We ran HSEsol on a neutral Se vacancy (site 7 of 8) in TiSn2PtSe8 (P1) (24-atom cell) and found that its density of states within about 0.4 eV of the Fermi energy is 0.208 states/eV per atom. We ran MS1 on HSbS$_{2}$ (P$\bar{1}$) and found that its calculated max. energy gap near E$_{F}$ is 1.486 eV and its calculated energy gap between occupied and unoccupied states is 1.486 eV. When a neutral Sb vacancy (site 2 of 2) in Al4PAsSb2 (P3m1) (32-atom cell) is calculated with r²SCAN, the avg. 1NN radial relaxation around the defect (+ outward, − inward) is -0.115 Å and the largest displacement of a host atom is 0.762 Å. We ran HISS on a thin (001)-oriented layer of CaMgS$_{2}$ (thickness t ≈ 8 Å (ordered-cell indices), Mn substitution at the outermost Mg sites) and found that its largest on-site spin moment is 4.507 μB. We ran PBEsol on a (111)-oriented surface of AuGa$_{2}$ (Fm$\bar{3}$m) (slab thickness = 3.5 Å) and found that its E$_{surf}$ is 0.70 J m-2. We ran PBEsol on a neutral F-site vacancy in CaAuF$_{4}$ (I4/mcm) (24-atom host supercell) (remark: doubtful: the average over energy may be far from the value at the Fermi level itself, and can even change the other way) and found that its density of states within about 0.4 eV of the Fermi energy is 0.337 states/eV per atom. We ran DD-RSH-CAM on Sb substituting for Si in LiInSi2O6 (C2/c) (1 in 8) and found that its calculated energy gap between occupied and unoccupied states is 3.796 eV, its total spin moment per cell is 1 μB and its largest on-site spin moment is 0.366 μB. We ran vdW-DF-C09 on a Rh-for-Si substitution in beta-YDS (substituted fraction x = 1/6) (remark: doubtful: it includes the strain energy of another functional's geometry) and found that its energy of substitution is 9.15 eV. We ran vdW-DF-cx on La$_{4}$RuCuAu$_{2}$ (Pmm2) and found that its density of states within about 0.4 eV of the Fermi energy is 0.804 states/eV per atom. When RbCeS$_{2}$ (R$\bar{3}$m) is calculated with r²SCAN, the magnetization M is 0.25 μB/atom. We ran PBEsol+DMFT on the (10-10) surface of MnGe (P6/mmm) (15.9 Å film) and found that its largest long-lived d-shell local moment in the paramagnetic state is 2.581 μB and its largest unscreened (instantaneous) d-shell local moment is 3.008 μB. We ran r²SCAN on the neutral Te self-interstitial in Cd$_{5}$Zn$_{2}$Te$_{7}$ (R3m) (42-atom host supercell) and found that its largest displacement of a host atom is 1.014 Å. When Ni11AsSi4 (Ama2) (far pair) is calculated with PBEsol, the density of states within about 0.4 eV of the Fermi energy is 0.671 states/eV per atom and the pairwise interaction energy ΔE$_{int}$ (positive = repulsive) is 0.265 eV. When Mg3Y3CuSi2 (P-62m) is calculated with PBEsol, the density of states within about 0.4 eV of the Fermi energy is 0.381 states/eV per atom. When Ti$_{5}$ZnGa$_{2}$ (I4/mmm) is calculated with MACE-MPA-0 (machine-learned potential), the single-crystal elastic constant C44 is 86.55 GPa, the Voigt-Reuss-Hill Poisson ratio ν$_{VRH}$ is 0.307, the v$_{L}$ (polycrystal) is 5.626 km s⁻¹, the polycrystalline transverse sound velocity is 2.969 km s⁻¹ and the elastic Debye temperature θ$_{D}$ is 392.3 K. When titanium aluminide (TiAl) (I4$_{1}$/amd) is calculated with OFR2, the density of states within about 0.2 eV of the Fermi energy is 0.544 states/eV per atom and the Fermi velocity averaged over the Fermi surface is 2.828 10⁵ m/s. We ran PBEsol on a Te-for-Sb substitution (site 3 of 3) in Ga$_{6}$AlAsSb$_{6}$ (Imm2) (substituted fraction x = 1/12) (remark: doubtful) and found that its energy of substitution is 0.23 eV. We ran optB86b-vdW on Ru$_{2}$Rh$_{3}$Co$_{5}$ (P3m1) (remark: doubtful: it includes the strain energy of another functional's geometry) and found that its formation energy from the elements is 0.09 eV/atom. We ran HSE06 on an As-for-Ge substitution in Hf$_{2}$Ge (I4/mcm) (substituted fraction x = 1/8) and found that its energy of substitution is -0.64 eV. When neutral Ag on the Co site (next to 3 Ag, 8 Co and 1 Cu) in Co$_{6}$AgCu (C2/m) (32-atom host supercell) is calculated with r²SCAN, the density of states within about 0.4 eV of the Fermi energy is 0.784 states/eV per atom, the spin polarisation in the vicinity of the Fermi level is -68.49 %, the total spin moment per cell is 42.62 μB and the largest on-site spin moment is 1.927 μB. We ran PBEsol on a (101)-oriented surface of Ca$_{3}$W$_{2}$N$_{6}$ (I4/mmm) (slab thickness = 7.6 Å) and found that its ionisation energy is 4.38 eV. When NbW4 (I4/m) is calculated with PBEsol, the density of states within about 0.4 eV of the Fermi energy is 0.410 states/eV per atom. When neutral Mo on the Cr site in Mo$_{2}$CrMn$_{3}$ (R$\bar{3}$m) (24-atom host supercell) is calculated with HSE06, the density of states within about 0.4 eV of the Fermi energy is 0.809 states/eV per atom. We ran SG4 on a neutral Ru-site vacancy in YRuIrSi$_{2}$ (I$\bar{4}$m2) (supercell size: 25 atoms, reference: pure elements) (remark: doubtful: it includes the strain energy of another functional's geometry) and found that its formation energy E$_{f}$ is 2.34 eV.